Formula; Case; Functional; Remark; E_sol (NH3 in, H2O out) [eV per N]; Change in E_vac(dopant side) − E_vac(far side) due to doping [eV]
a free-standing (101) film of 6 cation layers cut from tetragonal (P42/nmc) HfO2; indexed on a 3.6 × 3.6 × 5.2 Å cell, bare, doped with 2 N for O and 1 O vacancy per 45 Å² cell, dopants in the outermost cation layer; r2SCAN on r2SCAN+rVV10 geometries; "not checked against measurements; the doped film is only metastable"; 2.592; 0.30